First-principles data

DD-PBE0 on HSE06 geometries predicts that vanadium (V, which isn't a vacancy) on Si's site next to a vacancy of C in 4H-SiC (P63mc) (4H polytype, charge 0, spin 1/2, on the hexagonal site of C and the hexagonal site of Si, about Cs symmetry, nucleus: Si with 4 C at 1.87 to 1.89 Å, 5.17 Å from the atom with the most spin, mean of 2 alike) (remark: the isotropic part lacks core polarization) has an isotropic ²⁹Si hyperfine parameter A_iso of 13.5 MHz and a b(²⁹Si) (A∥ = a + 2b) of 1.06 MHz.